Computed values

r2SCAN meta-GGA run on amorphous In-Zn oxide (In:Zn = 1:3), Zn atom (neighbours O at 1.90, 1.99 and 2.05 Å; nearest metal Zn at 2.66 Å; 2.17 Å from the defect) with the most spin in its sphere at an O vacancy (charge +1; the missing O was bonded to 1 In and 3 Zn; nearest metals Zn at 2.0 Å, Zn at 2.2 Å, In at 2.4 Å, Zn at 2.8 Å and Zn at 3.4 Å) (remark: a learned potential made the glass; it may ionize in a larger cell; this form is never the stable one in HSE06) finished: s-orbital spin population in the atom's PAW sphere = 0.064 electrons, p-projected spin density integrated over the atomic PAW sphere = 0.051 electrons, on-site d spin population (PAW sphere) = -0.005 electrons
LAK on r2SCAN geometries run on low-density amorphous structure of InGaZnO4 at 5.53 grams per cubic centimetre, O atom (neighbours Ga at 1.80 Å (which has 3 O), Zn at 1.98 Å (4 O), In at 2.20 Å (4 O); 2.89 Å from the defect) at an O vacancy holding one H (charge 0; as H on metal; the missing O was bonded to 1 In, 2 Ga and 1 Zn; nearest metals Ga at 1.8 Å, In at 2.5 Å, Ga at 2.6 Å, Zn at 2.6 Å and Zn at 3.3 Å) (remark: a learned potential made the glass; it may ionize in a larger cell; this form is never the stable one in HSE06) finished: s-orbital spin population in the atom's PAW sphere = 0.005 electrons, p-projected spin density integrated over the atomic PAW sphere = 0.050 electrons
LAK on r2SCAN geometries run on In-Ga-Zn oxide (amorphous, 1:3:2 metal atomic ratio), Zn atom (neighbours O at 1.93, 1.96 and 1.98 Å; nearest metal Ga at 2.91 Å; 2.03 Å from the defect) at an O vacancy (charge +1; the missing O was bonded to 2 Ga and 1 Zn; nearest metals Ga at 1.9 Å, Zn at 2.0 Å, Ga at 2.2 Å, Ga at 3.7 Å and Zn at 3.9 Å) (remark: a learned potential made the glass; this form is never the stable one in HSE06) finished: s-orbital spin population in the atom's PAW sphere = 0.024 electrons, p-projected spin density integrated over the atomic PAW sphere = 0.030 electrons, on-site d spin population (PAW sphere) = 0.007 electrons
HSE06 on r2SCAN geometries run on In-Ga-Zn oxide (amorphous, 1:2:1 metal atomic ratio), H atom (neighbours Zn at 1.69 Å (which has 4 O); nearest O at 2.30 and 2.34 Å) with the most spin in its sphere at interstitial H (charge 0; as H on metal; nearest metals Zn at 1.7 Å, Zn at 2.6 Å, Ga at 2.9 Å, Ga at 3.2 Å and Zn at 3.3 Å) (remark: a learned potential made the glass; the structure isn't a minimum in HSE06; this form is never the stable one in HSE06) finished: s-orbital spin population in the atom's PAW sphere = 0.264 electrons
r2SCAN meta-GGA run on a-In-Ga-O (cation ratio In:Ga = 1:5), Ga atom (neighbours O at 1.90, 1.91, 1.99, 2.00 and 2.07 Å; nearest metal Ga at 3.05 Å; 4.89 Å from the defect) at an O vacancy (charge +1; the missing O was bonded to 3 Ga; nearest metals Ga at 1.2 Å, Ga at 1.8 Å, Ga at 3.3 Å, Ga at 3.6 Å and Ga at 3.6 Å) (remark: a learned potential made the glass; this form is never the stable one in HSE06) finished: s-orbital spin population in the atom's PAW sphere = 0.005 electrons, p-projected spin density integrated over the atomic PAW sphere = 0.003 electrons, on-site d spin population (PAW sphere) = 0.000 electrons
LAK on r2SCAN geometries run on In-Ga-Zn oxide (amorphous, 4:2:3 metal atomic ratio), O atom (neighbours Ga at 1.87 Å (which has 3 O), Zn at 2.07 Å (5 O), In at 2.12 Å (6 O), In at 2.31 Å (6 O); 3.12 Å from the defect) at an O vacancy (charge +1; the missing O was bonded to 1 In, 1 Ga and 1 Zn; nearest metals Ga at 1.9 Å, Zn at 2.3 Å, In at 2.6 Å, Zn at 3.0 Å and In at 3.5 Å) (remark: a learned potential made the glass; it may ionize in a larger cell; this form is never the stable one in HSE06) finished: s-orbital spin population in the atom's PAW sphere = 0.005 electrons, p-projected spin density integrated over the atomic PAW sphere = 0.051 electrons
LAK on r2SCAN geometries run on amorphous Ga2O3, Ga atom (neighbours O at 1.85, 1.86, 1.89, 1.95 and 2.31 Å; nearest metal Ga at 2.96 Å; 2.68 Å from the defect) at interstitial H (charge 0; as unbonded H; nearest metals Ga at 2.4 Å, Ga at 2.4 Å, Ga at 2.5 Å, Ga at 2.7 Å and Ga at 3.0 Å) (remark: a learned potential made the glass; this form is never the stable one in HSE06) finished: s-orbital spin population in the atom's PAW sphere = -0.002 electrons, p-projected spin density integrated over the atomic PAW sphere = -0.003 electrons, on-site d spin population (PAW sphere) = 0.000 electrons
HSE06 on r2SCAN geometries run on In-Ga-Zn oxide (amorphous, 3:1:2 metal atomic ratio), In atom (neighbours O at 2.05, 2.14, 2.15, 2.15 and 2.31 Å; nearest metal In at 3.20 Å; 2.2 Å from the defect) at an O vacancy (charge +1; the missing O was bonded to 3 In; nearest metals In at 2.0 Å, In at 2.0 Å, In at 2.2 Å, Ga at 3.5 Å and Zn at 3.7 Å) (remark: a learned potential made the glass; this form is never the stable one in HSE06) finished: s-orbital spin population in the atom's PAW sphere = 0.015 electrons, p-projected spin density integrated over the atomic PAW sphere = 0.011 electrons, on-site d spin population (PAW sphere) = 0.005 electrons
r2SCAN meta-GGA run on In-Ga-Zn oxide (amorphous, 3:2:1 metal atomic ratio), In atom (neighbours O at 2.06, 2.07, 2.10, 2.10 and 2.48 Å; nearest metal Ga at 3.02 Å; 2.33 Å from the defect) at an O vacancy (charge +1; the missing O was bonded to 3 In and 1 Ga; nearest metals Ga at 1.5 Å, In at 1.9 Å, In at 2.3 Å, In at 2.9 Å and Ga at 3.7 Å) (remark: a learned potential made the glass; this form is never the stable one in HSE06) finished: s-orbital spin population in the atom's PAW sphere = -0.001 electrons, p-projected spin density integrated over the atomic PAW sphere = -0.001 electrons, on-site d spin population (PAW sphere) = 0.003 electrons
HSE06 on r2SCAN geometries run on In-Ga-Zn oxide (amorphous, 1:3:6 metal atomic ratio), O atom (neighbours Ga at 1.90 Å (which has 3 O), Zn at 1.97 Å (4 O), Zn at 2.09 Å (5 O), Zn at 2.20 Å (4 O); 2.43 Å from the defect) at an O vacancy holding one H (charge 0; as H on metal; the missing O was bonded to 1 Ga and 2 Zn; nearest metals Ga at 1.7 Å, Zn at 1.8 Å, Zn at 2.2 Å, Zn at 2.6 Å and Ga at 3.2 Å) (remark: a learned potential made the glass; this form is never the stable one in HSE06) finished: s-orbital spin population in the atom's PAW sphere = 0.001 electrons, p-projected spin density integrated over the atomic PAW sphere = 0.032 electrons
LAK on r2SCAN geometries run on amorphous In-Ga-Zn oxide (In:Ga:Zn = 1:1:2), Zn atom (neighbours O at 1.87, 1.96, 1.99 and 2.01 Å; nearest metal Zn at 2.90 Å; 2.32 Å from the defect) at an O vacancy (charge +1; the missing O was bonded to 1 In, 1 Ga and 2 Zn; nearest metals In at 1.6 Å, Zn at 2.3 Å, Zn at 2.5 Å, Ga at 2.7 Å and Zn at 3.5 Å) (remark: a learned potential made the glass; this form is never the stable one in HSE06) finished: s-orbital spin population in the atom's PAW sphere = -0.002 electrons, p-projected spin density integrated over the atomic PAW sphere = -0.002 electrons, on-site d spin population (PAW sphere) = 0.007 electrons
r2SCAN meta-GGA run on a-Ga-Zn-O (cation ratio Ga:Zn = 5:1), H atom (neighbours Ga at 1.55 Å (which has 3 O), Ga at 2.18 Å (3 O); nearest O at 2.46 and 2.74 Å) at an O vacancy holding one H (charge 0; as H on metal; the missing O was bonded to 3 Ga; nearest metals Ga at 1.7 Å, Ga at 1.8 Å, Ga at 2.0 Å, Ga at 3.2 Å and Ga at 3.5 Å) (remark: a learned potential made the glass; this form is never the stable one in HSE06) finished: s-orbital spin population in the atom's PAW sphere = 0.029 electrons